Simulation summary

When Cu substituting for B in cubic BAs (total magnetic moment 1 μB for q = -1 and 0 μB for q = -2) is calculated with r2SCAN (remark: this method missed its lab check), the transition level above valence band (-1/-2) is 0.81 eV and the transition level below conduction band (-1/-2) is 0.57 eV.